SCAN+rVV10 run on GdO2Sc (space group #166) finished: maximum atom-resolved spin moment = 6.838 Bohr magnetons
DFT-PBEsol run on TaAlSi (space group Fdd2) finished: minimum optical phonon frequency ω_min at the Γ point (imaginary modes negative) = 97.29 cm⁻¹, λ = 0.322, electron mean free path at room temperature = 9.630 nm
DFT-PBEsol run on C4HfNb2V (space group #123) finished: cell volume per atom = 10.8 Å^3/atom
DFT-r2SCAN run on MgMoN2 (space group P63/mmc), +6.75% shear strain between [0001] and [11-20] finished: static dielectric constant = 16.2
DFT-r2SCAN run on NNiTi3 (space group #63) finished: formation energy = -1.07 eV/atom
WC run on BGa5P6 (space group #25) finished: me* = 0.50 m_e
DFT (LDA) run on PdNb2S4TeSe (space group Cm) (remark: doubtful: it includes the strain energy of another functional's geometry) finished: formation energy = -0.85 eV/atom
r2SCAN+D4 run on AuK3O2Rb2Te (space group #25) (remark: doubtful) finished: hole eff. mass (directional harmonic avg.) = 2.171 m_e
DFT-r2SCAN run on Al4Pd5Sc (space group #123) finished: phonon contribution to the basal-plane electrical resistivity at room temperature = 11.50 μΩ-cm, phonon-induced electrical resistivity in the c direction at room temperature = 18.30 μΩ-cm, λ = 0.512, electron mean free path at room temperature = 9.569 nm
DFT-PBEsol run on Co2Ge2Y (space group #139), (001) in-plane biaxial strain of +1.5% finished: D(E) averaged from about 0.2 eV below to about 0.2 eV above EF = 0.785 states/eV per atom, E_strained − E_unstrained = 4.317 meV per atom, average in-plane stress (tensile positive) = 2.885 GPa
DFT-HSE06 run on S5Se2Sn7 (space group #166), lattice parameters set to Pb7S5Se2 values finished: computed band gap = 0.00 eV
DFT-PBEsol run on F4NaY (space group #123) finished: minimum optical phonon frequency ω_min at the Γ point (imaginary modes negative) = 156.8 cm⁻¹
DFT-r2SCAN run on ordered Mg1.5Zn0.5Ag (space group #65) finished: formation energy = -0.17 eV/atom
rSCAN run on AlO2STi4 (space group #187) finished: D(E) averaged from about 0.2 eV below to about 0.2 eV above EF = 0.585 states/eV per atom
DFT-HSE06 run on Cu2LuO4Sc (space group #164) finished: computed band gap = 3.81 eV
r2SCAN+rVV10 run on Ta2Mn3Be (space group R-3m) finished: D(E) averaged from about 0.2 eV below to about 0.2 eV above EF = 1.005 states/eV per atom
DFT-HSE06 run on Cu3Ni2Pt (space group #187) finished: bulk modulus K = 176 GPa
DFT (LDA) run on ordered K0.5Na0.5LiSe (space group #99) (remark: doubtful) finished: hole eff. mass (directional harmonic avg.) = 0.659 m_e
DFT-PBEsol run on ordered Mg0.75Zn0.25O (space group #166) finished: minimum optical phonon frequency ω_min at the Γ point (imaginary modes negative) = 126.2 cm⁻¹, average lattice thermal conductivity at room temperature = 11.19 W/mK, 300 K lattice thermal conductivity (LTC) transverse to the c axis = 14.02 W/mK, lattice thermal conductivity κL along c at room temperature = 5.528 W/mK, average κL at room temperature (isotopically pure) = 11.67 W/mK
DFT-HSE06 run on F6SnSr (space group #148) finished: computed band gap = 8.10 eV
r2SCAN+D3(BJ) run on Al2Ga3N4P (space group #160), (10-10) in-plane biaxial strain of -1% finished: D(E) averaged from about 0.2 eV below to about 0.2 eV above EF = 0.062 states/eV per atom, E_strained − E_unstrained = 2.581 meV per atom, average in-plane stress (tensile positive) = -3.446 GPa
DFT-r2SCAN run on K2AcAlSe4 (space group P2/m) finished: mass density = 4.524 g/cm^3, average distance from each atom to its closest neighbor = 2.903 angstrom, lattice parameter a = 7.333 angstrom, b lattice parameter = 4.232 angstrom, length of lattice vector c = 8.053 angstrom, lattice angle β of the conventional cell = 107.8 deg
DFT-HSE06 run on La2Mg2NSb2 (space group #139) finished: D(E) averaged from about 0.2 eV below to about 0.2 eV above EF = 0.270 states/eV per atom, isotropic shear modulus μ (Hill approximation) = 41.93 GPa, polycrystalline Young's modulus (Hill) = 103.3 GPa, C11 = 113.2 GPa, C12 = 58.73 GPa, C13 = 24.19 GPa
TM run on Ba2H6Zn (space group #164) finished: me* = 0.38 m_e